r²SCAN on HSE06 geometries predicts that Lu on Hf's site next to Zr on Hf's site in monoclinic HfO2 in P21/c (charge +1, spin 1, about C1 symmetry, nucleus: O with 1 Zr at 2.07 Å, 1 Hf at 2.10 Å, 1 O at 2.34 Å and 1 Lu at 2.43 Å, 2.95 Å from the atom with the most spin) has a C_Q(¹⁷O) of -7.74 MHz and an integrated spin magnetization in the atom's Voronoi volume of 0.449 electrons. r2SCAN meta-GGA predicts that F on O's site next to Hf on Si's site in α-quartz SiO2 in P3221 (net spin 0 μB at charge +1 and 1 μB at charge 0, in a metastable form at charge +1) (remark: it has rearranged away from the named sites; one charge is never the lowest (negative U); such values missed their lab check) has a relaxation energy in charge state +1, from the equilibrium geometry of charge state 0 of 3.60 eV.